Computed values

Calculations on TlP2 (P21/c, #14) with r²SCAN+rVV10 shifted to the HSE06 gap yield a refractive index extrapolated to infinite wavelength of 3.68, an optical dielectric constant of 13.5, a 589 nm refractive index of 4.48, a long-wavelength birefringence of 0.350, an optical anisotropy Δn (589 nm) of 0.556 and an E_onset (direct absorption, α = 1/μm) of 0.86 eV. Calculations on Fr2Cu3ZrF12 (R-3m, #166) with r²SCAN shifted to the HSE06 gap yield a refractive index extrapolated to infinite wavelength of 1.50, an optical dielectric constant of 2.26, a 589 nm refractive index of 1.51, a long-wavelength birefringence of 0.071, an optical anisotropy Δn (589 nm) of 0.079 and an Abbe number of 64. Calculations on Sr2CoUO6 (P21/c, #14) with r²SCAN+U shifted to the HSE06 gap yield a refractive index extrapolated to infinite wavelength of 2.07, an optical dielectric constant of 4.29, a 589 nm refractive index of 2.13, a long-wavelength birefringence of 0.010, an optical anisotropy Δn (589 nm) of 0.011 and an Abbe number of 22. With r²SCAN+rVV10 shifted to the HSE06 gap, we obtain for C8H7FO2 (P21/c, #14) a refractive index extrapolated to infinite wavelength of 1.76, an optical dielectric constant of 3.11, a 589 nm refractive index of 1.82, a long-wavelength birefringence of 0.326, an optical anisotropy Δn (589 nm) of 0.381 and an Abbe number of 16. With r²SCAN shifted to the HSE06 gap, we obtain for PuP5 (P21/m, #11) a refractive index extrapolated to infinite wavelength of 3.82, an optical dielectric constant of 14.6, a 589 nm refractive index of 4.42, a long-wavelength birefringence of 0.093, an optical anisotropy Δn (589 nm) of 0.225 and an E_onset (direct absorption, α = 1/μm) of 1.29 eV. With r²SCAN shifted to the HSE06 gap, we obtain for Cs2Rb2RuO4 (C2/m, #12) a refractive index extrapolated to infinite wavelength of 1.95, an optical dielectric constant of 3.80, a 589 nm refractive index of 2.19, a long-wavelength birefringence of 0.238, an optical anisotropy Δn (589 nm) of 0.438 and an E_onset (direct absorption, α = 1/μm) of 2.09 eV. With r²SCAN+U shifted to the HSE06 gap, we obtain for CaMn(PO4)2 (C2/m) a refractive index extrapolated to infinite wavelength of 1.93, an optical dielectric constant of 3.71, a 589 nm refractive index of 2.01, a long-wavelength birefringence of 0.062, an optical anisotropy Δn (589 nm) of 0.090 and an Abbe number of 13. With r²SCAN+rVV10 shifted to the HSE06 gap, we obtain for KRaTaS4 (P21/m, #11) a refractive index extrapolated to infinite wavelength of 2.13, an optical dielectric constant of 4.54, a 589 nm refractive index of 2.23, a long-wavelength birefringence of 0.060, an optical anisotropy Δn (589 nm) of 0.071 and an Abbe number of 15. Calculations on Rb2Er2PaTe6 (C2/m, #12) with r²SCAN+rVV10 shifted to the HSE06 gap yield a refractive index extrapolated to infinite wavelength of 2.32, an optical dielectric constant of 5.38, a 589 nm refractive index of 2.49, a long-wavelength birefringence of 0.188, an optical anisotropy Δn (589 nm) of 0.290 and an E_onset (direct absorption, α = 1/μm) of 2.25 eV. Calculations on NaEuP2O7 (P21/c, #14) with r²SCAN shifted to the HSE06 gap yield a refractive index extrapolated to infinite wavelength of 1.69, an optical dielectric constant of 2.85, a 589 nm refractive index of 1.74, a long-wavelength birefringence of 0.091, an optical anisotropy Δn (589 nm) of 0.138 and an Abbe number of 11. Calculations on HoN (Fm-3m) with r²SCAN shifted to the HSE06 gap (remark: 4f levels left out) yield a refractive index extrapolated to infinite wavelength of 2.99, an optical dielectric constant of 8.94, a 589 nm refractive index of 2.98, an E_onset (direct absorption, α = 1/μm) of 1.36 eV, a calculated absorption threshold measured from the band-gap energy of 0.47 eV and an E_onset (direct absorption, α = 10/μm) of 1.50 eV. With r²SCAN shifted to the HSE06 gap, we obtain for Ra3Bi2O6 (I4/mmm, #139) a refractive index extrapolated to infinite wavelength of 2.33, an optical dielectric constant of 5.45, a 589 nm refractive index of 2.55, a long-wavelength birefringence of 0.128, an optical anisotropy Δn (589 nm) of 0.310 and an E_onset (direct absorption, α = 1/μm) of 1.87 eV. With r²SCAN shifted to the HSE06 gap, we obtain for Cs2Pt (P63/mmc, #194) a refractive index extrapolated to infinite wavelength of 2.60, an optical dielectric constant of 6.76, a 589 nm refractive index of 3.09, a long-wavelength birefringence of 0.100, an optical anisotropy Δn (589 nm) of 0.030 and an E_onset (direct absorption, α = 1/μm) of 2.59 eV. In the lab, Ca2FeAl2Si3O12(OH) (P21/m) shows a refractive index of 1.768 (epidote, single crystal, at 589 nm, greatest principal value, natural, about 0.93 Fe3+ per formula) and a size of the birefringence of 0.045 (epidote). Calculations on Ca2FeAl2Si3O12(OH) (P21/m) with r²SCAN+U shifted to the HSE06 gap yield a refractive index extrapolated to infinite wavelength of 1.73, an optical dielectric constant of 2.98, a 589 nm refractive index of 1.75, a long-wavelength birefringence of 0.029, an optical anisotropy Δn (589 nm) of 0.035 and an Abbe number of 42. With r²SCAN+U shifted to the HSE06 gap, we obtain for Rb3TiF6 (P-1) a refractive index extrapolated to infinite wavelength of 1.45, an optical dielectric constant of 2.11, a 589 nm refractive index of 1.46, a long-wavelength birefringence of 0.007, an optical anisotropy Δn (589 nm) of 0.007 and an Abbe number of 83. With r²SCAN+rVV10 shifted to the HSE06 gap, we obtain for Cd4MnTe5 (I-4, #82) a refractive index extrapolated to infinite wavelength of 2.65, an optical dielectric constant of 7.01, a 589 nm refractive index of 3.05, a long-wavelength birefringence of 0.001, an optical anisotropy Δn (589 nm) of 0.010 and an E_onset (direct absorption, α = 1/μm) of 1.96 eV. Calculations on fergusonite-type SmTaO4 with r²SCAN shifted to the HSE06 gap yield a refractive index extrapolated to infinite wavelength of 2.04, an optical dielectric constant of 4.15, a 589 nm refractive index of 2.07, a long-wavelength birefringence of 0.081, an optical anisotropy Δn (589 nm) of 0.088 and an Abbe number of 43. Calculations on ScWMoO6 (P-31c, #163) with r²SCAN+U shifted to the HSE06 gap yield a refractive index extrapolated to infinite wavelength of 2.46, an optical dielectric constant of 6.07, a 589 nm refractive index of 2.83, a long-wavelength birefringence of 0.091, an optical anisotropy Δn (589 nm) of 0.027 and an E_onset (direct absorption, α = 1/μm) of 2.23 eV. Calculations on TiP2O7 (P21/c, #14) with r²SCAN shifted to the HSE06 gap yield a refractive index extrapolated to infinite wavelength of 1.77, an optical dielectric constant of 3.13, a 589 nm refractive index of 1.81, a long-wavelength birefringence of 0.062, an optical anisotropy Δn (589 nm) of 0.070 and an Abbe number of 26. Calculations on TlPbCeBr6 (P-31c) with r²SCAN+U shifted to the HSE06 gap yield a refractive index extrapolated to infinite wavelength of 1.81, an optical dielectric constant of 3.27, a 589 nm refractive index of 1.84, a long-wavelength birefringence of 0.033, an optical anisotropy Δn (589 nm) of 0.036 and an Abbe number of 33. With r²SCAN+rVV10 shifted to the HSE06 gap, we obtain for C6H10O2S (Pnma, #62) a refractive index extrapolated to infinite wavelength of 1.66, an optical dielectric constant of 2.74, a 589 nm refractive index of 1.67, a long-wavelength birefringence of 0.081, an optical anisotropy Δn (589 nm) of 0.092 and an Abbe number of 48. Calculations on Sr2BiSbO6 (P21/c, #14) with r²SCAN shifted to the HSE06 gap + SOC yield a refractive index extrapolated to infinite wavelength of 2.14, an optical dielectric constant of 4.57, a 589 nm refractive index of 2.23, a long-wavelength birefringence of 0.016, an optical anisotropy Δn (589 nm) of 0.017 and an Abbe number of 15. Calculations on KScSe4 (P4/nbm) with r²SCAN+rVV10 shifted to the HSE06 gap yield a refractive index extrapolated to infinite wavelength of 2.80, an optical dielectric constant of 7.85, a 589 nm refractive index of 3.25, a long-wavelength birefringence of 0.726, an optical anisotropy Δn (589 nm) of 1.113 and an E_onset (direct absorption, α = 1/μm) of 2.31 eV. Calculations on PbTh(PO4)2 (P-1) with r²SCAN shifted to the HSE06 gap yield a refractive index extrapolated to infinite wavelength of 1.87, an optical dielectric constant of 3.48, a 589 nm refractive index of 1.89, a long-wavelength birefringence of 0.038, an optical anisotropy Δn (589 nm) of 0.040 and an Abbe number of 52.